Simulation summary

PBE0-D3(BJ) on r²SCAN+rVV10 geometries gives one Ar atom in Y$_2$Si$_2$O$_7$ with an amorphous structure (at one cell's bottleneck, in a ring of 2 Y, 3 Si and 5 O atoms, centred 1.68 Å from the nearest atom of the undisturbed glass, closest contact Ar to O 2.43 Å) (remark: not checked against measurements; a learned potential made the glass) a permeation barrier (highest point on the lowest-barrier path through the glass, relative to the free gas) of 2.93 eV and an energy barrier for diffusion along the easiest path through the glass (highest point minus lowest-energy site) of 2.44 eV.
r²SCAN+rVV10 gives one CO2 molecule in amorphous As2Se3 (at one cell's bottleneck, centred 1.46 Å from the nearest atom of the undisturbed glass, closest contact C to Se 2.87 Å) (remark: not checked against measurements; a learned potential made the glass; a lower path may be missing; the top is approximate, as no saddle converged) a permeation barrier (highest point on the lowest-barrier path through the glass, relative to the free gas) of 0.92 eV, an energy barrier for diffusion along the easiest path through the glass (highest point minus lowest-energy site) of 1.21 eV and a ZPE correction to the permeation barrier of 0.01 eV.
r²SCAN+rVV10 gives one Ne atom in amorphous Ta2O5 (at one cell's bottleneck, in a ring of 5 Ta and 5 O atoms, centred 1.5 Å from the nearest atom of the undisturbed glass, closest contact Ne to O 2.29 Å) (remark: not checked against measurements; a learned potential made the glass; the top is approximate, as no saddle converged) a permeation barrier (highest point on the lowest-barrier path through the glass, relative to the free gas) of 1.17 eV, an energy barrier for diffusion along the easiest path through the glass (highest point minus lowest-energy site) of 1.25 eV and a ZPE correction to the permeation barrier of 0.04 eV.
rev-vdW-DF2 on r²SCAN+rVV10 geometries predicts that one triplet O2 molecule in amorphous CaMgSi2O6 (at one cell's bottleneck, in a ring of 2 Ca, 1 Mg, 4 Si and 7 O atoms, centred 2.2 Å from the nearest atom of the undisturbed glass, closest contact O to O 2.40 Å) (remark: not checked against measurements; a learned potential made the glass; bonds of the glass change; the search can miss sites where the gas takes an electron or reacts) has a permeation barrier (highest point on the lowest-barrier path through the glass, relative to the free gas) of 1.43 eV and an energy barrier for diffusion along the easiest path through the glass (highest point minus lowest-energy site) of 1.64 eV.
r²SCAN+rVV10 gives one Kr atom in La$_2$Si$_2$O$_7$ with an amorphous structure (at one cell's bottleneck, in a ring of 5 La and 5 O atoms, centred 1.63 Å from the nearest atom of the undisturbed glass, closest contact Kr to O 2.67 Å) (remark: not checked against measurements; a learned potential made the glass; bonds of the glass change; a lower path may be missing; the top is approximate, as no saddle converged) a permeation barrier (highest point on the lowest-barrier path through the glass, relative to the free gas) of 3.37 eV, an energy barrier for diffusion along the easiest path through the glass (highest point minus lowest-energy site) of 3.41 eV and a ZPE correction to the permeation barrier of 0.02 eV.
rev-vdW-DF2 on r²SCAN+rVV10 geometries gives one H2 molecule in Y$_2$O$_3$ with an amorphous structure (at one cell's bottleneck, in a ring of 3 Y and 3 O atoms, centred 1.81 Å from the nearest atom of the undisturbed glass, closest contact H to Y 2.10 Å) (remark: not checked against measurements; a learned potential made the glass; for the intact gas, which may also react with the glass) a permeation barrier (highest point on the lowest-barrier path through the glass, relative to the free gas) of 1.59 eV and an energy barrier for diffusion along the easiest path through the glass (highest point minus lowest-energy site) of 1.45 eV.
rev-vdW-DF2 on r²SCAN+rVV10 geometries gives one CO molecule in GeSe$_2$ with an amorphous structure (at the migration bottleneck of one glass model, centred 2.15 Å from the nearest atom before gas insertion, tightest contact 3.03 Å from guest C to host Se) (remark: not checked against measurements; a learned potential made the glass) a permeation barrier (highest point on the lowest-barrier path through the glass, relative to the free gas) of 0.49 eV and an energy barrier for diffusion along the easiest path through the glass (highest point minus lowest-energy site) of 0.76 eV.
PBE0-D3(BJ) on r²SCAN+rVV10 geometries predicts that one N2 molecule in amorphous TiO2 (at one cell's bottleneck, in a ring of 7 Ti and 7 O atoms, centred 1.51 Å from the nearest atom of the undisturbed glass, closest contact N to Ti 2.21 Å) (remark: not checked against measurements; a learned potential made the glass; bonds of the glass change; a lower path may be missing) has a permeation barrier (highest point on the lowest-barrier path through the glass, relative to the free gas) of 3.75 eV and an energy barrier for diffusion along the easiest path through the glass (highest point minus lowest-energy site) of 2.68 eV.
rev-vdW-DF2 on r²SCAN+rVV10 geometries predicts that one H2 molecule in Sc$_2$O$_3$ with an amorphous structure (at one cell's bottleneck, in a ring of 4 Sc and 4 O atoms, centred 1.6 Å from the nearest atom of the undisturbed glass, closest contact H to O 1.69 Å) (remark: not checked against measurements; a learned potential made the glass; for the intact gas, which may also react with the glass; the top is approximate, as no saddle converged) has a permeation barrier (highest point on the lowest-barrier path through the glass, relative to the free gas) of 1.52 eV and an energy barrier for diffusion along the easiest path through the glass (highest point minus lowest-energy site) of 1.02 eV.
r²SCAN on r²SCAN+rVV10 geometries gives one NH3 molecule in Si-rich a-SiN:H with 13 at.% H (Si$_{52}$N$_{56}$H$_{16}$ model) (at the migration bottleneck of one glass model, centred 1.72 Å from the nearest atom before gas insertion, tightest contact 1.77 Å from guest N to host Si) (remark: not checked against measurements; the glass is a bond-switching model; bonds of the glass change; for the intact gas, which may also react with the glass; the gas reacts beyond the saddle; a lower path may be missing) a permeation barrier (highest point on the lowest-barrier path through the glass, relative to the free gas) of 3.60 eV and an energy barrier for diffusion along the easiest path through the glass (highest point minus lowest-energy site) of 1.48 eV.
r²SCAN on r²SCAN+rVV10 geometries predicts that one H2 molecule in LaAlO$_3$ with an amorphous structure (remark: not checked against measurements; a learned potential made the glass; for the intact gas, which may also react with the glass; in some cells the gas reacts beyond the saddle, or a lower path may be missing) has a median activation energy of permeability for 5 model cells (peak of the lowest-barrier path across the glass, gas-phase reference) of 1.43 eV.
PBE0-D3(BJ) on r²SCAN+rVV10 geometries gives one H2O molecule in MgAl$_2$O$_4$ with an amorphous structure (at the migration bottleneck of one glass model, centred 1.09 Å from the nearest atom before gas insertion, tightest contact 1.47 Å from guest H to host O) (remark: not checked against measurements; a learned potential made the glass; bonds of the glass change; for the intact gas, which may also react with the glass; the gas reacts beyond the saddle) a permeation barrier (highest point on the lowest-barrier path through the glass, relative to the free gas) of 2.29 eV and an energy barrier for diffusion along the easiest path through the glass (highest point minus lowest-energy site) of 2.57 eV.
PBE0-D3(BJ) on r²SCAN+rVV10 geometries gives one N2 molecule in amorphous SiO_x network with stoichiometry x = 1.5 (represented by Si$_{44}$O$_{66}$) (at one cell's bottleneck, in a ring of 10 Si and 9 O atoms, centred 2.48 Å from the nearest atom of the undisturbed glass, closest contact N to O 2.71 Å) (remark: not checked against measurements; the glass is a bond-switching model) a permeation barrier (highest point on the lowest-barrier path through the glass, relative to the free gas) of 0.18 eV and an energy barrier for diffusion along the easiest path through the glass (highest point minus lowest-energy site) of 0.45 eV.
rev-vdW-DF2 on r²SCAN+rVV10 geometries predicts that one triplet O2 molecule in amorphous HfAl2O5 (at one cell's bottleneck, in a ring of 3 Al, 2 Hf and 5 O atoms, centred 1.55 Å from the nearest atom of the undisturbed glass, closest contact O to Al 2.09 Å) (remark: not checked against measurements; a learned potential made the glass; bonds of the glass change; the search can miss sites where the gas takes an electron or reacts; for the intact gas, which may also react with the glass; the gas is partly an ion, which semilocal DFT favours; the barrier is only a lower bound for its path; a lower path may be missing) has a permeation barrier (highest point on the lowest-barrier path through the glass, relative to the free gas) of 3.54 eV and an energy barrier for diffusion along the easiest path through the glass (highest point minus lowest-energy site) of 2.84 eV.
rev-vdW-DF2 on r²SCAN+rVV10 geometries predicts that one H2O molecule in GeO$_2$ with an amorphous structure (at one cell's bottleneck, in a ring of 9 Ge and 9 O atoms, centred 2.26 Å from the nearest atom of the undisturbed glass, closest contact H to O 1.86 Å) (remark: not checked against measurements; a learned potential made the glass; a lower path may be missing) has a permeation barrier (highest point on the lowest-barrier path through the glass, relative to the free gas) of 0.04 eV and an energy barrier for diffusion along the easiest path through the glass (highest point minus lowest-energy site) of 0.85 eV.
PBE0-D3(BJ) on r²SCAN+rVV10 geometries predicts that one N2 molecule in TiSi$_2$O$_6$ with an amorphous structure (at one cell's bottleneck, in a ring of 2 Ti, 4 Si and 6 O atoms, centred 2.24 Å from the nearest atom of the undisturbed glass, closest contact N to O 2.55 Å) (remark: not checked against measurements; a learned potential made the glass; bonds of the glass change) has a permeation barrier (highest point on the lowest-barrier path through the glass, relative to the free gas) of 1.17 eV and an energy barrier for diffusion along the easiest path through the glass (highest point minus lowest-energy site) of 1.46 eV.